At the HSE06 level, Cu₃AsO₄ (space group I4̄2m) shows a calculated lowest direct bandgap of 0.55 eV.
According to r2SCAN, Ba₂InF₇ (space group P4/mbm) has a calculated lowest direct bandgap of 6.01 eV.
According to HSE06, MgB₅₀C₂ (space group P4̄) has a calculated lowest direct bandgap of 2.51 eV.
At the HSE06+D3 level, Cu₂CdGeTe₃Se (space group Cm) shows a calculated lowest direct bandgap of 0.88 eV, a calculated band gap including spin-orbit coupling of 0.62 eV, a D_calc of 6.17 g/cm3 and a signed distance to the hull of all other phases (positive above) of 8 meV/atom.
According to HSE06, orthorhombic TeF₆ has a calculated lowest direct bandgap of 7.16 eV.
At the HSE06 level, HgReCl6 (space group P-31c) shows a calculated lowest direct bandgap of 2.48 eV.
At the r2SCAN level, ZnGa₂TiO₆ (space group Cm) shows a calculated lowest direct bandgap of 2.54 eV.
At the r²SCAN+rVV10 level, BiAsS₃ (space group P2₁/c) shows a calculated lowest direct bandgap of 1.59 eV.
According to r²SCAN+U, Mg2V2(PO4)2(OH)F (space group P-1) has a calculated lowest direct bandgap of 2.22 eV.
According to HSE06, ZnReCl6 (space group P-31c) has a calculated lowest direct bandgap of 2.82 eV.
According to r²SCAN+U, Sr2MoO4 (space group Cmce) has a calculated lowest direct bandgap of 1.33 eV.
According to HSE06, Cs₈TeSe₃ (space group I4/mmm) has a calculated lowest direct bandgap of 2.60 eV.
At the HSE06 level, AlTiTaO₆ (space group P4₂nm) shows a calculated lowest direct bandgap of 3.67 eV and a calculated band gap including spin-orbit coupling of 3.67 eV.
At the r2SCAN level, BaLaNbO5 (space group P-1) shows a calculated lowest direct bandgap of 3.92 eV.
At the HSE06 level, Zr₂TiO₆ (space group P1̄) shows a calculated lowest direct bandgap of 4.72 eV.
According to HSE06, LiSbF₆ (space group R3̄) has a calculated lowest direct bandgap of 7.76 eV.